{"compound": "Al diffusion along the Σ11 (332)[1-10] symmetric tilt grain boundary in fcc Cu", "method": "r2SCAN", "remark": "this method missed its lab check; may depend on the cell's width", "diffusion barrier of the Al interstitial or interstitialcy along [11-3] [eV]": 1.32}